First-principles data

RPBE on r²SCAN geometries gives indium on the niobium site (In_Nb) in Nb4N3 (I4/mmm, No. 139) (lowest-energy inequivalent site) (remark: not checked against measurements) a solution energy of In relative to bulk In and bulk Nb of 3.59 eV.

RPBE on r²SCAN geometries predicts that yttrium on the titanium site (Y_Ti) in dititanium nitride (Ti2N) (P42/mnm, No. 136) (Δμi ≤ 0 and vacancy E_f ≥ 0 as the only bounds on the rich limits, no limits from other compounds) (remark: not checked against measurements) has an Y impurity formation energy in the Ti-rich limit, referenced to bulk Y of 1.86 eV and an Y impurity formation energy in the N-rich limit, referenced to bulk Y of 0.08 eV.

optB86b-vdW on r²SCAN geometries gives zirconium on the silicon site (Zr_Si) in titanium silicon carbide (Ti3SiC2) (P63/mmc, No. 194) (remark: not checked against measurements) a solution energy of Zr relative to bulk Zr and bulk Si of 1.48 eV.

PBEsol on r²SCAN geometries predicts that osmium on the silicon site (Os_Si) in nickel disilicide (NiSi2) (Fm-3m, No. 225) (Δμi ≤ 0 and vacancy E_f ≥ 0 as the only bounds on the rich limits, no limits from other compounds) (remark: not checked against measurements) has an Os impurity formation energy in the Ni-rich limit, referenced to bulk Os of 0.07 eV and an Os impurity formation energy in the Si-rich limit, referenced to bulk Os of 0.75 eV.

r²SCAN+rVV10 on rescaled r²SCAN geometries predicts that the fluorine interstitial (F_i) in ditungsten carbide (W2C) (P-31m, No. 162) (ground-state configuration, F adjacent to 8 C and 6 W, for HF reacting to give dissolved F and free H2) (remark: not checked against measurements) has a heat of solution without zero-point correction of 2.65 eV and a heat of solution with the ZPE correction calculated in r2SCAN of 2.57 eV.

RPBE on r²SCAN geometries gives the hafnium interstitial (Hf_i) in tungsten mononitride (WN) (Pm-3m, No. 221) (remark: not checked against measurements) a heat of solution of Hf from bulk hafnium of -1.01 eV.

PBEsol on r²SCAN geometries gives rhodium on the aluminum site (Rh_Al) in TiAlN2 (I41/amd, No. 141) (ordered alloy) (remark: not checked against measurements) a solution energy of Rh relative to bulk Rh and bulk Al of 4.46 eV.

r²SCAN+rVV10 on rescaled r²SCAN geometries predicts that C trapped at a vacancy of N in Ta4N5 (I4/m) (the lowest of the inequivalent N sites, C next to 5 Ta, including the vacancy's formation, C taken from diamond, removed N referred to the pure element) (remark: not checked against measurements) has a heat of solution without zero-point correction of 1.40 eV.

PBEsol on r²SCAN geometries gives beryllium on the gold site (Be_Au) in purple plague (AuAl2) (Fm-3m, No. 225) (remark: not checked against measurements) a solution energy of Be relative to bulk Be and bulk Au of 1.78 eV.

r2SCAN predicts that zirconium on the tantalum site (Zr_Ta) in tantalum diboride (TaB2) (P6/mmm, No. 191) (remark: not checked against measurements; the ideal crystal is unstable in this method) has a solution energy of Zr relative to bulk Zr and bulk Ta of -1.20 eV.

PBEsol on r²SCAN geometries predicts that a substitutional iron impurity (Fe_Os) in osmium (Os) (P63/mmc, No. 194) (remark: not checked against measurements) has a heat of solution of Fe from bulk iron of 0.17 eV.

RPBE on r²SCAN geometries predicts that Ga on N's site in NbN (P-6m2) (rich limits set by the pure elements or spontaneous vacancies, ignoring other compounds) (remark: not checked against measurements) has a Ga impurity formation energy in the Nb-rich limit, referenced to bulk Ga of 5.12 eV and a Ga impurity formation energy in the N-rich limit, referenced to bulk Ga of 7.03 eV.

r2SCAN predicts that iron on the carbon site (Fe_C) in vanadium aluminum carbide (V2AlC) (P63/mmc, No. 194) (remark: not checked against measurements) has a heat of solution of iron (references: bulk Fe, diamond-phase carbon) of 5.20 eV.

r2SCAN gives iron on the silicon site (Fe_Si) in niobium disilicide (NbSi2) (P6222, No. 180) (remark: not checked against measurements) a solution energy of Fe relative to bulk Fe and bulk Si of 1.48 eV.

RPBE on r²SCAN geometries predicts that platinum on the zirconium site (Pt_Zr) in zirconium diboride (ZrB2) (P6/mmm, No. 191) (remark: not checked against measurements; may not be converged with the cell's size) has a solution energy of Pt relative to bulk Pt and bulk Zr of 5.26 eV.

optB86b-vdW on r²SCAN geometries predicts that germanium on the tungsten site (Ge_W) in tungsten carbide (WC) (P-6m2, No. 187) (remark: not checked against measurements) has a solution energy of Ge relative to bulk Ge and bulk W of 5.47 eV.